Calculated properties

Tl₂V₈O₂₁ (thallium vanadium oxide) in C2/m by r²SCAN → DOS effective mass md* of the conduction band 3.0 m_0, conduction band effective density of states Nc at room temperature 1.3e+20 cm⁻³, splitting between the lowest and second-lowest conduction bands 0.32 eV, mh* 4.3 m_0, m*_DOS,h 6.7 m_0, effective density of states in the valence band at room temperature 4.4e+20 cm⁻³
KFePaO₅ (potassium iron protactinium oxide) in C2/c by r2SCAN+U → DOS effective mass md* of the conduction band 1.1 m_0, conduction band effective density of states Nc at room temperature 2.8e+19 cm⁻³, energy separation to the next conduction band of the same spin 0.38 eV, mh* 4.0 m_0, m*_DOS,h 4.4 m_0, effective density of states in the valence band at room temperature 2.3e+20 cm⁻³
Cs3Sn2Br4Cl3 in Immm by r2SCAN+rVV10 → DOS effective mass md* of the conduction band 0.82 m_0, conduction band effective density of states Nc at room temperature 1.9e+19 cm⁻³, splitting between the lowest and second-lowest conduction bands 0.19 eV, mh* 0.18 m_0, m*_DOS,h 0.49 m_0, effective density of states in the valence band at room temperature 8.6e+18 cm⁻³
NiO₁₂P₃Ti₂ in R-3c by r2SCAN+U → DOS effective mass md* of the conduction band 13 m_0, conduction band effective density of states Nc at room temperature 1.1e+21 cm⁻³, energy separation to the next conduction band of the same spin 0.00 eV, E_CBM(opposite spin) − E_CBM 0.67 eV, mh* 8.5 m_0, m*_DOS,h 6.2 m_0
Cs₂RbAg₃Sb₂ (cesium rubidium silver antimonide) in R-3m by r2SCAN+rVV10 → DOS effective mass md* of the conduction band 0.52 m_0, conduction band effective density of states Nc at room temperature 9.4e+18 cm⁻³, splitting between the lowest and second-lowest conduction bands 0.35 eV, mh* 0.97 m_0, m*_DOS,h 3.6 m_0, effective density of states in the valence band at room temperature 1.7e+20 cm⁻³
TlP3O9 in Cc by r²SCAN → DOS effective mass md* of the conduction band 1.0 m_0, conduction band effective density of states Nc at room temperature 2.5e+19 cm⁻³, splitting between the lowest and second-lowest conduction bands 0.53 eV, mh* 5.5 m_0, m*_DOS,h 8.0 m_0, effective density of states in the valence band at room temperature 5.7e+20 cm⁻³
SrNdIO6 in P-31c by r²SCAN → DOS effective mass md* of the conduction band 0.68 m_0, conduction band effective density of states Nc at room temperature 1.4e+19 cm⁻³, splitting between the lowest and second-lowest conduction bands 0.42 eV, mh* 7.1 m_0, m*_DOS,h 13 m_0, effective density of states in the valence band at room temperature 1.1e+21 cm⁻³
KAgCoCl₆ (potassium silver cobalt chloride) in C2 by r2SCAN+U+rVV10 → DOS effective mass md* of the conduction band 14 m_0, conduction band effective density of states Nc at room temperature 1.3e+21 cm⁻³, energy separation to the next conduction band of the same spin 0.05 eV, mh* 6.9 m_0, m*_DOS,h 12 m_0, effective density of states in the valence band at room temperature 9.9e+20 cm⁻³